Simulation summary

GGA-PBEsol run on ZnGeN2 in P2_1/c finished: minimum atomic pair distance r_min = 1.851 Å
HSE06 hybrid DFT run on rock-salt BaO in Fm-3m, Cl substituting for O, 1 in 16 finished: theoretical widest DOS gap near the Fermi level EF = 3.205 eV, theoretical HOMO-LUMO energy gap ΔEHL = 0.000 eV [expt.: undoped BaO (Fm-3m): band gap = 3.8 eV]
WC run on chalcopyrite AgAlS2 in I-42d (remark: doubtful: it includes the strain energy of another functional's geometry) finished: formation energy per atom = -0.8 eV/atom
SCAN run on Sn2GeSe6 in C2/m, sheet, 2 layers finished: hole conductivity effective mass (directional harmonic mean) = 0.338 m0
GFN1-xTB (tight binding) run on Si3CGe2 in P3m1, neutral Ge vacancy (site 2 of 2), 24-atom cell finished: electronic DOS in a window of about ±0.4 eV centered on the Fermi energy = 0.304 states/eV per atom
r2SCAN meta-GGA run on wolframite InTaO4 finished: formation energy per atom = -2.6 eV/atom
HSEsol run on YTaO4 in C2/m finished: theoretical widest DOS gap near the Fermi level EF = 5.191 eV, theoretical HOMO-LUMO energy gap ΔEHL = 5.191 eV [expt.: YTaO4 (phase not stated): optical gap = 5.0 eV (luminescence excitation spectrum)]
PET-OMat-S (machine-learned potential) run on Pd4Se in P-421c, (001) surface, 5.6 Å film finished: surface energy = 0.9 J/m²
BLYP run on δ-HfN, (001) surface, 13.5 Å film (remark: doubtful: it includes the strain energy of another functional's geometry) finished: surface energy = 1.1 J/m²
r2SCAN meta-GGA run on cristobalite-type BPO4 in I-4, neutral P antisite on the B site, 30-atom cell, from the pure elements finished: defect formation energy = 5.8 eV
HSE06@PBE run on ordered Sn0.75Si0.25O2 in Cmmm, neutral O vacancy (next to 3 Sn), 24-atom cell finished: theoretical widest DOS gap near the Fermi level EF = 2.348 eV, theoretical HOMO-LUMO energy gap ΔEHL = 2.348 eV
PET-OMAD-S (machine-learned potential) run on Y2ScInN4 in R-3m finished: elastic stiffness c44 = 88.36 GPa, Poisson's ratio (Hill) = 0.248, longitudinal wave speed cL in a polycrystal = 6.953 km/s, S-wave velocity of the polycrystalline material = 4.023 km/s, Debye temperature derived from elastic moduli = 564.9 K
GW (G0W0@PBE) run on rhombohedral WS2 finished: theoretical band-gap energy = 1.3 eV [expt.: optical gap = 2.07 eV (3R)]
DFT-LDA run on SC16 GaAs, (110) surface, 9.7 Å film finished: ionization energy = 4.9 eV [expt.: GaAs (F-43m): ionisation energy = 5.4 eV (single crystal, (110) face, cleaved surface, photoelectric yield spectra)]
GGA-PBE run on trigonal Te in P3121, neutral Te vacancy, 27-atom cell, from the pure elements (remark: doubtful) finished: defect formation energy = 0.7 eV [expt.: Te (P3121): vacancy formation energy = 0.8 eV (single crystal, approximate, from quenched-in acceptor concentration attributed to vacancies, quenching)]
PET-OMat-S (machine-learned potential) run on Ti2IrCo2Al in Amm2 finished: lowest q = 0 optical phonon frequency ν_opt (minus sign if imaginary) = 136.3 cm^-1
HSE06 hybrid DFT run on CrMn2O6, sheet finished: ionization energy = 9.3 eV
GGA-PBE run on ordered Hf0.5Ti0.5SiO4 in Cmmm, neutral F interstitial, 24-atom cell finished: largest displacement magnitude among host-lattice atoms = 1.280 Å
DFT-LDA run on rutile TiO2 in P4_2/mnm, substitutional Cl on the O site, 1 in 16 (remark: doubtful: it includes the strain energy of another functional's geometry) finished: substitution energy E_sub = 3.2 eV
revPBE run on PdSe2 in Pa-3, (010) surface, 6.3 Å film (remark: doubtful) finished: electronic DOS in a window of about ±0.2 eV centered on the Fermi energy = 0.273 states/eV per atom
GGA-PBEsol run on GeI2, sheet finished: conduction band minimum below the vacuum level = 3.7 eV
GGA-PBE run on Ni3Fe in Pmmn, (100) surface, 6.1 Å film finished: magnetic moment per atom = 1.2 μB per atom
PBE+D3(BJ) run on TaSnSe4 in P2/m, sheet, 3 layers finished: cleavage energy = 0.5 J/m²
RPBE run on BaHCl, (100) film, about 9 Å thick, with Sr for the outermost Ba finished: theoretical band-gap energy = 4.3 eV